Simulation summary

formula	functional	Ru-O distance (new bond in the first product) [Å]	Ru-O Mayer bond order (new bond in the first product)	Hirshfeld charge on the Ru in the first product [e]	H-F distance (new bond in the second product) [Å]	H-F Mayer bond order (new bond in the second product)
protonolysis reaction RuOF4(g) + HCOOH(g) → RuO(HCOO)F3(g) + HF(g)	ωB97X-D3(BJ)	2.10	1.13	0.95	0.93	0.97